First-principles data

| formula | symmetry | theory | heat of formation [eV atom⁻¹] |
|---|---|---|---|
| Cs2SnI | I-4 | r2SCAN+rVV10 | -1.05 |